r²SCAN+rVV10 gives a suspended 5-cation-layer-thick membrane cut parallel to the (101) plane of polar orthorhombic HfO2 (Pmn2_1) (planes indexed in a 3.4 Å × 5.1 Å × 3.8 Å cell, no surface passivation, +/− faces refer to the polarization as cleaved) (remark: not checked against measurements; the film left that phase as it relaxed, and what it became depends on the search) a separation of cation layers 1 and 2 (layer 1 at the face with positive polarization charge) of 2.649 angstrom, a separation of cation layers 2 and 3 (layer 1 at the face with positive polarization charge) of 2.649 angstrom, a separation of cation layers 3 and 4 (layer 1 at the face with positive polarization charge) of 2.627 angstrom and a separation of cation layers 4 and 5 (layer 1 at the face with positive polarization charge) of 2.718 angstrom. r²SCAN+rVV10 predicts that a Pca2_1 ZrO2 (001) slab in vacuum (6 cation layers) (polar direction c, O exchanged for NH at a coverage of 2 per 27 Å² per face, face signs follow the as-cut polarization) (remark: not checked against measurements; the film left that phase as it relaxed, and what it became depends on the search) has a separation of cation layers 1 and 2 (layer 1 at the face with positive polarization charge) of 2.518 angstrom, a separation of cation layers 2 and 3 (layer 1 at the face with positive polarization charge) of 2.620 angstrom, a separation of cation layers 3 and 4 (layer 1 at the face with positive polarization charge) of 2.620 angstrom, a separation of cation layers 4 and 5 (layer 1 at the face with positive polarization charge) of 2.621 angstrom and a separation of cation layers 5 and 6 (layer 1 at the face with positive polarization charge) of 2.518 angstrom.